HSE03 gives Sc2AlN3 (space group #146) a theoretical lowest direct bandgap of 3.306 eV.

DFT (PBE) gives ScInGa2O6 (space group #146) (+0.75% biaxial strain in the (0001) plane) a theoretical lowest direct bandgap of 2.614 eV.